Q: What does vdW-DF3-opt2 give for LaBiOSe<sub>2</sub> (space group P4/nmm, No. 129)?
A: The formation energy is -1.81 eV per atom.

Q: What does r2SCAN+rVV10 give for MgInGaTe4 (space group I-4)?
A: The formation energy is -0.59 eV per atom.

Task: estimate the r2SCAN result for CsK<sub>2</sub>AlO<sub>3</sub> (space group C2/m, No. 12).
Answer: formation energy -2.14 eV per atom

Q: What does r2SCAN give for NiAs-type ScTe?
A: The formation energy is -1.34 eV per atom.

Task: estimate the r2SCAN result for tetragonal tungsten bronze Sr<sub>3</sub>Nb<sub>5</sub>O<sub>15</sub>.
Answer: formation energy -3.10 eV per atom

Task: estimate the r2SCAN result for CdP<sub>4</sub> (space group P2<sub>1</sub>/c, No. 14).
Answer: formation energy -0.14 eV per atom

Q: What does r2SCAN+rVV10 give for VRe<sub>2</sub>O<sub>9</sub> (space group P4/ncc, No. 130)?
A: The formation energy is -1.92 eV per atom.

Q: What does HSE06 give for layered hexagonal MgMoN<sub>2</sub>?
A: The formation energy is -0.94 eV per atom.

Task: estimate the r2SCAN result for Ho<sub>5</sub>Ni<sub>19</sub>P<sub>12</sub> (space group P-62m, No. 189).
Answer: formation energy -0.94 eV per atom

Task: estimate the r2SCAN result for rock-salt YS (space group Fm-3m, No. 225).
Answer: formation energy -2.27 eV per atom

Q: What does r2SCAN give for LiScSn<sub>2</sub> (space group P4/mmm, No. 123)?
A: The formation energy is -0.51 eV per atom.

Q: What does r2SCAN+rVV10 give for ordered Zr<sub>0.5</sub>Ti<sub>0.5</sub>Se<sub>2</sub> (space group P2/m, No. 10)?
A: The formation energy is -1.42 eV per atom.

Task: estimate the r2SCAN+rVV10 result for NaNbS<sub>6</sub> (space group Cc, No. 9).
Answer: formation energy -0.78 eV per atom

Task: estimate the r2SCAN+rVV10 result for rhombohedral Bi<sub>2</sub>Te<sub>3</sub>.
Answer: formation energy -0.27 eV per atom
Experimentally, it has a formation enthalpy of -77.4 kJ/mol, or -0.16 eV/atom (298 K).

Q: What does r2SCAN give for Zr4WC4 (space group I4/m)?
A: The formation energy is -0.76 eV per atom.

Task: estimate the r2SCAN+U result for Cs<sub>3</sub>Co<sub>2</sub>F<sub>9</sub> (space group C2/c, No. 15).
Answer: formation energy -2.61 eV per atom